First-principles data

DFT-PBEsol gives P on the Se site (next to 2 Ge, 3 Li and 1 Zr) in Li₂GeZrSe₄ (space group No. 10) (dopant: P, 6.25%) a density of states within about 0.4 eV of the Fermi energy of 0.188 states/eV per atom.
hybrid DFT (HSE06) gives the (10-10) K₂AgVCl₆ surface (space group No. 164) (t_film = 17.8 Å) a calculated bandgap energy of 2.7 eV.
DFT (r2SCAN) gives a neutral H interstitial in Zr₃NbC₄ (space group No. 65) (supercell of 32 atoms) a density of states within about 0.4 eV of the Fermi energy of 0.235 states/eV per atom.
MACE-MPA-0 (machine-learned potential) predicts that B on the Al site in Zr₅AlSn₃ (space group No. 193) (1 of 4 replaced) has a substitution energy E_sub of -0.2 eV.
DFT (r2SCAN) predicts that the (11-20) Li₄BaAs₂ surface (space group No. 166) (t_film = 11.1 Å) has a surface formation energy of 0.8 J m⁻².
hybrid DFT (HSE06) predicts that PtSiS (space group No. 29) (remark: doubtful: it includes the strain energy of another functional's geometry) has a formation energy of -0.9 eV/atom.
MS1 gives the (100) BaMg₂AuZn surface (space group No. 107) (t_film = 9.0 Å) a density of states within about 0.2 eV of the Fermi energy of 0.585 states/eV per atom.
DFT-PBEsol gives BeZn₂S₃ (space group No. 44) a calculated minimum direct band gap of 2.872 eV.
In experiments on undoped ZnO (P63mc), the band gap is 3.37 eV (300 K). DFT-PBEsol gives Te substituting for Zn in wurtzite ZnO (space group P63mc) (1 in 18) a calculated max. energy gap near EF of 1.066 eV and a calculated energy gap between occupied and unoccupied states of 0.000 eV.
M06-SX gives Ba₂HgAs₂ (space group No. 36) a calculated bandgap energy of 0.7 eV.
MACE-MPA-0 (machine-learned potential) gives a neutral O interstitial in SrZr₂Pt₂ (space group No. 139) (relative to the pure elements, supercell of 25 atoms) an energy of formation of -3.6 eV.
hybrid DFT (HSE06) gives HfNbAu (space group No. 129) (remark: doubtful: it includes the strain energy of another functional's geometry) a formation energy of -0.4 eV/atom.
hybrid DFT (HSE06) gives neutral antisite Zr on the Ti sublattice in Zr₂TiGeO₈ (space group No. 21) (relative to the pure elements, supercell of 48 atoms) (remark: doubtful: it includes the strain energy of another functional's geometry) an energy of formation of -1.1 eV.
PBEsol+U predicts that Mo₃WOs₂Te₈ (space group No. 1) has an effective mass of electrons of 0.76 m_0.
DFT-PBEsol predicts that a neutral missing In atom in Sc₄InGaN₂ (space group No. 187) (supercell of 32 atoms) has a density of states within about 0.4 eV of the Fermi energy of 0.568 states/eV per atom.
DFT-PBEsol gives LaAl2C2 (space group P-3m1) an elastic stiffness constant C33 of 283.5 GPa, an elastic stiffness constant C44 of 137.1 GPa, a polycrystalline Poisson's ratio ν (Hill average) of 0.180, a longitudinal sound velocity vl (polycrystalline) of 7.566 km/s, a polycrystalline transverse sound velocity of 4.728 km/s and a Debye temperature from elastic constants of 646.8 K.
DFT-PBEsol predicts that Ca2LaInSe3S (space group Pm) has an atomic volume of 27 Å3/atom.
MACE-MPA-0 (machine-learned potential) gives Sc4AlN3 (space group P63/mmc) an elastic stiffness constant C44 of 80.66 GPa and a polycrystalline Poisson's ratio ν (Hill average) of 0.181.
optB88-vdW gives the (110) MgTi₂Nb surface (space group No. 123) (t_film = 7.0 Å) a workfunction of 4.3 eV.
Experiment gives Po (Pm-3m) a band gap of 0 eV (metallic, no gap). HSE12 gives polonium (space group No. 221) a calculated bandgap energy of 0.0 eV.
hybrid DFT (HSE06) predicts that the (100) SrMgGe surface (space group No. 62) (t_film = 15.5 Å) (remark: doubtful: it includes the strain energy of another functional's geometry) has a surface formation energy of 1.1 J m⁻².
r2SCAN+rVV10 predicts that As on the Se site in CsGaSe₂ (space group No. 15) (1 of 16 replaced) has a total magnetic moment per cell of 1 μB and a largest local magnetic moment (spin contribution) of 0.427 μB.
DFT-PBEsol predicts that the (010) surface of Rb2P2MnS6 (space group P21/c) (12.2 Å film) has a net magnetization of 0.5 μB/atom.
DFT (r2SCAN) predicts that magnesium heptaboride (space group No. 12) has a lattice parameter along the a axis of 10.05 Å, a b-axis lattice constant of 10.44 Å and a unit cell dimension c of 5.957 Å.
r2SCAN+D3(BJ) predicts that Se on the Te site (site 1 of 4) in Zr₂TaNbTe₈ (space group No. 164) (1 of 24 replaced) has a density of states within about 0.4 eV of the Fermi energy of 0.471 states/eV per atom.
MS-PBEl predicts that the (100) Li₂CdSiS₄ surface (space group No. 82) (t_film = 14.0 Å) has an ionization potential (IP) of 5.8 eV.
hybrid DFT (HSE06) gives a neutral missing In atom (site 1 of 3) in In₃NAsSb (space group No. 8) (supercell of 36 atoms) a density of states within about 0.4 eV of the Fermi energy of 0.126 states/eV per atom.
DFT (r2SCAN) predicts that a neutral Sc vacancy (6-fold site) in Sc3C2Sb (space group P63/mmc) (36-atom cell) (remark: doubtful: the average over energy may be far from the value at the Fermi level itself, and can even change the other way) has a density of states within about 0.4 eV of the Fermi energy of 0.597 states/eV per atom.
DFT-PBEsol gives Ta2Mo2WCrN6 (space group Cm) a formation energy of -0.8 eV/atom.
Measurements on HfO2 (phase not stated) find a band gap of 6.0 eV (gate oxide). DD-PBE0 gives W on the Hf site in cotunnite hafnium(IV) oxide (1 of 8 replaced) (remark: doubtful) a calculated max. energy gap near EF of 2.337 eV.
MACE-MPA-0 (machine-learned potential) gives Pb5SnS6 (space group P2/m) an atomic volume of 27 Å3/atom.
DFT-PBEsol predicts that a neutral Pb-on-Se antisite (site 3 of 4) in MgPb7Se8 (space group P-1) (32-atom cell) (remark: doubtful: the moment doesn't fit the electron count, so bands are partly filled on this k-mesh) has a total magnetic moment per cell of 1.108 μB and a largest local magnetic moment (spin contribution) of 0.223 μB.